rutile SnO₂, point defect Bi_Sn, charge 0, spin 1/2, about D2h symmetry, nucleus: Sn with 6 O at 2.05 to 2.08 Å, 3.25 Å from the atom with the most spin, mean of 2 alike by HSE06 (remark: the isotropic part lacks core polarization) → isotropic ¹¹⁹Sn hyperfine coupling constant A_iso -143 MHz, ¹¹⁹Sn dipolar hyperfine coupling T (A∥ = a_iso + 2T) 0.93 MHz